First-principles data

Q: What does ωB97X-D3(BJ) give for the transition state of the gas-phase protolysis MoOCl4 + HCOOH → MoO(HCOO)Cl3 + HCl (singlet path)?
A: The Mo-Cl distance (breaking bond) is 4.21 Å, the Mo–Cl Mayer BO (bond being broken) is 0.04, the H-O distance (breaking bond) is 1.97 Å, the H–O Mayer BO (bond being broken) is 0.00, the Mo···O separation in the nascent bond is 1.97 Å and the MBO of the forming Mo–O bond is 0.86.

Q: What does PBEsol give for polar orthorhombic (Pca21) ZrO$_2$ with Lu on 3.12% of the cation sites and Ta on 3.12% of the cation sites (stress-free, one SQS (Zr$_{30}$LuTaO$_{64}$), homogeneous switching, polar layers become spacers and spacers become polar) (remark: not checked against measurements; another path to the same state is lower)?
A: The energy barrier to polarisation reversal, ΔE$_b$ is 101.9 meV per formula unit.

Q: What does LAK on r2SCAN geometries give for an O atom (neighbours Ga at 1.84 Å (which has 3 O), Ga at 1.92 Å (4 O), In at 2.26 Å (6 O); 2.2 Å from the defect) at an O vacancy (charge +1; the missing O was bonded to 1 In and 2 Ga; nearest metals Ga at 1.7 Å, In at 2.1 Å, Ga at 2.1 Å, Ga at 3.2 Å and In at 3.2 Å) in amorphous In-Ga-O with In:Ga = 3:1 (remark: a learned potential made the glass; this form is never the stable one in HSE06)?
A: The s-orbital spin population in the atom's PAW sphere is 0.006 electrons and the p spin population ρ$_p$ inside the atom's PAW sphere is 0.068 electrons.

Task: estimate the ωB97M-V//ωB97X-D3(BJ) result for gaseous Zr(vinyl)(OMe)3 (name: trimethoxo(vinyl)zirconium) (remark: the ion is at best metastable).
Answer: Zr 4d weight in the excess-electron MO of the relaxed anion 63 %, Zr 5s weight in the excess-electron MO of the relaxed anion 21 %, C 2p weight in the excess-electron MO of the relaxed anion 6 %, O 2p weight in the excess-electron MO of the relaxed anion 4 % and RMS orbital radius of the additional electron in the relaxed negative ion 2.1 Å

Task: estimate the PBEsol ΔSCF on r2SCAN+rVV10 geometries result for a surface Mo atom (bonded to 2 O and 10 Mo, and to N of the adsorbate; 1.1 Å below the adsorbate-free surface's top heavy atom) beside intact adsorbed Sn(NMe2)4 on Mo(110)-(2×1)-O (θ = 1/2, 3-fold hollow sites) (adsorbed at an areal density of 0.89/nm²) (remark: its lab check passed, but had no case like this).
Answer: binding energy E$_b$ of the molybdenum 3d5/2 level with respect to the Fermi energy after calibration to one experimental line 228.32 eV and Mo 3d5/2 BE shift from the substrate signal 0.42 eV

Q: What does transition-state theory on optB88-vdW//r2SCAN+rVV10 give for the reaction Zr(NMe2)4 → C8H23N4Zr* + H* (by C-H scission; Zr(NMe2)4 = tetrakis(dimethylamido)zirconium) at a full inhibitor layer of acetylacetone (enol) (bound by Hacac → C5H7O2* + ½ H2; 2.7 per nm²), less one molecule per cell, on clean (110) surface of tungsten (at a gas pressure of 10 Pa, in a 1.48 nm² simulation cell) (remark: not checked against measurements; with estimated vibrations)?
A: The k$_B$ T² d ln k/dT for the reaction from the adsorbed state at 250 °C is 0.33 eV, the log10(k/s⁻¹) from the adsorbed state at 250 °C is 9.9, the log10(k_−1/s⁻¹) for the reverse step at 250 °C is 3.1 and the log10 of the probability of reaction per gas-surface collision at 250 °C is -5.6.

Q: What does r2SCAN give for the 14 non-hydroxyl O atoms (those within 4 Å of the defect) at interstitial H (charge +1; as a hydroxyl; nearest metals Ga at 2.2 Å, Ga at 2.3 Å, Ga at 2.6 Å, Ga at 2.9 Å and Ga at 2.9 Å) in Ga$_2$O$_3$ in the amorphous phase (remark: not checked against measurements; a learned potential made the glass; includes a lasting rearrangement of the glass; without the cell's charged background, about 0.2 eV higher per unit of positive charge)?
A: The mean O 1s ΔBE (initial state, same atoms, defective minus defect-free) is 0.12 eV.

Task: estimate the r2SCAN result for a vacancy–Au defect pair (Vac$_\text{Co}$–Au$_\text{Co}$) in fluorite-type cobalt disilicide [No. 225] (minimum-energy geometry along the jump path) (remark: not checked against measurements).
Answer: lowest eigenvalue of the elastic dipole tensor (positive for lattice expansion) 7.6 eV, second-largest principal component of the elastic dipole tensor (positive if the defect expands the lattice) 9.6 eV and highest principal component of the elastic dipole tensor, P$_{max}$ (positive for expansion of the host) 9.8 eV

Q: What does rev-vdW-DF2 give for the reaction Ru(cymene)(tmm)* → Ru(cyclo[C(C(CH3)2)CHCHC(CH3)CHCH])(tmm)* + H* on Ru(0001) precovered with 5.0 H per nm² (1.59 nm² cell, cymene: p-cymene, tmm: trimethylenemethane) (remark: this method missed its lab check on clean surfaces' barriers; the search may have missed a lower arrangement of the layer)?
A: The activation energy (E$_a$) relative to the adsorbed reactant state is 0.18 eV and the difference in gas-referenced transition-state energy between the covered and clean surfaces (covered − clean) is 0.14 eV.

Q: What does ωB97M-V/SMD//B3LYP-D4 give for the first intermediate in the aqueous cleavage of the Si-H bond of Si(NH2)3-H (a cluster model of hydrogen-rich nitride or polysilazane) by OH⁻ (3 further explicit waters, etchant at 1 mol/L, associative path; at this point: adduct)?
A: The Wiberg bond index (WBI) for the Si-H bond to the departing group is 0.73, the partial charge on the central Si from IAO population analysis is 1.49 e, the leaving H atom charge (IAO) is -0.35 e and the Wiberg bond order (WBO) of the new silicon–oxygen bond is 0.47.

Q: What does ωB97M-V/C-PCM//B3LYP-D4 give for Si–Si bond cleavage in the silicon cluster model Si(SiH$_3$)F$_2$-SiH$_3$ by aqueous HO$_2$⁻ with the O–O bond left intact (3 additional explicit H₂O, etchant at 1 mol L⁻¹, associative reaction path) (remark: this method missed its lab check; the change with temperature is unreliable; rough, as its top isn't a saddle)?
A: The log10 of the reaction rate per bond in 1/s from the Eyring equation at 80 °C with 1 M etchant is 1.2.

Task: estimate the ωB97M(2)//PBE0-D3(BJ) result for the gas-phase reaction ReMe(CO)5 → ReMe(CO)4 + CO (remark: not checked against measurements).
Answer: BDE at 298 K 162.4 kJ mol⁻¹

Task: estimate the HSE06-D3(BJ)//r2SCAN+rVV10 result for butanoic acid adsorbed on amorphous HfO2 with 6.7 OH per nm² (1.19 nm² cell) (remark: not checked against measurements; one patch of a glass that a learned potential made).
Answer: ΔE$_{ads}$ for the molecularly adsorbed state (negative = stable) -1.60 eV

Task: estimate the DD-PBE0 on HSE06 geometries result for an Ag interstitial defect (Ag$_\text{i}$) in alpha-quartz silica (charge +2, spin 1/2, about C2 symmetry, nucleus: Si with 4 O at 1.58 to 1.69 Å, 2.89 Å from the atom with the most spin, mean of 2 alike).
Answer: site spin magnetisation (Voronoi-cell integration) -0.001 electrons

Task: estimate the r2SCAN+rVV10 on rev-vdW-DF2 geometries result for single Nb atom on freestanding 1H-TaS$_2$ monolayer with one S vacancy in the top S layer (remark: not checked against measurements; noisy, as this method makes the sheet falsely magnetic).
Answer: activation energy for penetration of the sheet from its lowest-energy site 2.50 eV

Task: estimate the LAK on r2SCAN geometries result for an In atom (bonded to 5 O at 2.08 to 2.27 Å) in low-density non-crystalline InGaZnO$_4$ (mass density 4.75 g/cm³) (pristine, quenched model 3) (remark: such values missed their lab check, which had only other elements; a learned potential made the glass).
Answer: C_Q(¹¹⁵In) -48 MHz